Formula	Space group	Theory	Bulk modulus [GPa]
HfMnC	P-62m	r2SCAN	271